Computed values

Crystal, Space group, Functional, Result
Sc₂Zr₃S₉ (scandium zirconium sulfide), "R-3m, no. 166", r2SCAN+rVV10, calculated density 3.46 g/cm3; energy above the convex hull of competing phases 24 meV atom⁻¹; energy of cohesion 5.77 eV/atom
Zn₈Sb₁₅IF₆₄, "Cm, no. 8", rev-vdW-DF2, calculated density 4.68 g/cm3; energy above the convex hull of competing phases 38 meV atom⁻¹